Crystal, System, Theory, Remark, CQ(¹¹⁵In) [MHz], Spin density integrated over the atom's Voronoi cell [electrons]
cubic In₂O₃, "defect pair of a silicon atom occupying an indium lattice site and a zinc atom occupying an indium lattice site (SiIn–ZnIn), charge +1, spin 1/2, on the In site with 6 O at a mean 2.19 Å and the In site with 6 O at a mean 2.19 Å, about C1 symmetry, nucleus: In with 6 O at 2.12 to 2.33 Å, 2.12 Å from the atom with the most spin", r2SCAN on HSE06 geometries, "a lower, rearranged state exists", -85.0, -0.008